Calculated properties

formula, space group, case, functional, remark, result
AuBiOTe, "P4/nmm, #129", -, r²SCAN, -, lowest optical phonon frequency at Γ (imaginary shown as negative) -58.79 cm-1
Ca2AuO2Cl, R-3m, -, GGA-PBEsol, -, C33 114.4 GPa; C44 17.02 GPa; Hill-averaged Poisson ratio 0.345; polycrystalline longitudinal sound velocity 4.309 km s⁻¹; transverse sound velocity vt of the polycrystalline aggregate 2.093 km s⁻¹; Debye temperature ΘD from the average sound velocity 264.6 K
CdZn2S3, "I-4m2, #119", (001) in-plane biaxial strain of +1.5%, PET-MAD-S 1.6 (machine-learned potential), -, average volume per atom 21.6 Å^3/atom
Sn2PtS4Se2, "C2/m, #12", (100) in-plane biaxial strain of +0.5%, rev-vdW-DF2, doubtful: the gap is so narrow that the bands may be crossed or inverted, computed direct band gap 0.719 eV